DFT results

With DFT (r2SCAN), we obtain for Ba2HIO6 (space group No. 8) an electron density of states mass of 0.62 m_e, an effective density of conduction states at 300 K of 1.2e+19 per cm³, a distance to the next conduction band of 2.35 eV, a hole mass of 4.9 m_e, a hole density of states mass of 5.2 m_e and an effective density of valence states at 300 K of 3e+20 per cm³.

With r²SCAN+U, we obtain for Na3V(CO3)(PO4) (space group No. 11) an electron density of states mass of 0.62 m_e, an effective density of conduction states at 300 K of 1.2e+19 per cm³, a distance to the next conduction band of its spin of 0.93 eV, a hole density of states mass of 27 m_e, an effective density of valence states at 300 K of 3.4e+21 per cm³ and a distance to the next valence band of its spin of 0.02 eV.

Calculations on (NH4)2VOF4 (space group Pna21) with r²SCAN+U+rVV10 yield an electron density of states mass of 8.9 m_e, an effective density of conduction states at 300 K of 6.6e+20 per cm³, a distance to the next conduction band of its spin of 0.00 eV, a distance to the conduction bottom of the other spin of 0.75 eV, a hole density of states mass of 33 m_e and an effective density of valence states at 300 K of 4.7e+21 per cm³.

Calculations on Li2SO4·H2O (space group No. 4) with DFT (r2SCAN) yield an electron density of states mass of 0.62 m_e, an effective density of conduction states at 300 K of 1.2e+19 per cm³, a distance to the next conduction band of 1.96 eV, a hole mass of 29 m_e, a hole density of states mass of 23 m_e and an effective density of valence states at 300 K of 2.9e+21 per cm³.

Calculations on CaCd2As2 (space group P-3m1) with DFT (r2SCAN) yield an electron density of states mass of 0.096 m_e, an effective density of conduction states at 300 K of 7.5e+17 per cm³, a distance to the next conduction band of 0.28 eV, a hole mass of 0.39 m_e, a hole density of states mass of 0.75 m_e and an effective density of valence states at 300 K of 1.6e+19 per cm³.

With r²SCAN+rVV10, we obtain for K2Ag2GeBr6 (space group C2/m) an electron density of states mass of 0.52 m_e, an effective density of conduction states at 300 K of 9.4e+18 per cm³, a distance to the next conduction band of 1.05 eV, a hole mass of 1.1 m_e, a hole density of states mass of 1.7 m_e and an effective density of valence states at 300 K of 5.7e+19 per cm³.

With r²SCAN+rVV10, we obtain for Na2Tl2Se3 (space group No. 12) an electron density of states mass of 1.2 m_e, an effective density of conduction states at 300 K of 3.5e+19 per cm³, a distance to the next conduction band of 1.39 eV, a hole mass of 0.60 m_e, a hole density of states mass of 2.3 m_e and an effective density of valence states at 300 K of 8.7e+19 per cm³.

Calculations on Li2Ni3F8 (space group No. 12) with r²SCAN+U yield an electron density of states mass of 11 m_e, an effective density of conduction states at 300 K of 8.7e+20 per cm³, a distance to the next conduction band of its spin of 0.00 eV, a distance to the conduction bottom of the other spin of 0.70 eV, a hole mass of 4.8 m_e and a hole density of states mass of 3.2 m_e.

With DFT (r2SCAN), we obtain for Na2AgZrF8 (space group No. 65) an electron density of states mass of 19 m_e, an effective density of conduction states at 300 K of 2.1e+21 per cm³, a distance to the next conduction band of its spin of 3.97 eV, a hole mass of 31 m_e, a hole density of states mass of 19 m_e and an effective density of valence states at 300 K of 2e+21 per cm³.

Calculations on Na4CoO3 (space group No. 9) with r²SCAN+U yield an electron density of states mass of 0.58 m_e, an effective density of conduction states at 300 K of 1.1e+19 per cm³, a distance to the next conduction band of its spin of 1.02 eV, a hole density of states mass of 30 m_e, an effective density of valence states at 300 K of 4.1e+21 per cm³ and a distance to the next valence band of its spin of 0.00 eV.

Calculations on Rb3NaIr2O8 (space group No. 12) with DFT (r2SCAN) yield an electron density of states mass of 13 m_e, an effective density of conduction states at 300 K of 1.1e+21 per cm³, a distance to the next conduction band of its spin of 0.30 eV, a hole mass of 11 m_e, a hole density of states mass of 14 m_e and an effective density of valence states at 300 K of 1.3e+21 per cm³.

Calculations on Fr3K2AgSb2 (space group R-3m) with r²SCAN+rVV10 yield an electron density of states mass of 0.17 m_e, an effective density of conduction states at 300 K of 1.8e+18 per cm³, a distance to the next conduction band of 0.90 eV, a hole mass of 1.5 m_e, a hole density of states mass of 6.8 m_e and an effective density of valence states at 300 K of 4.5e+20 per cm³.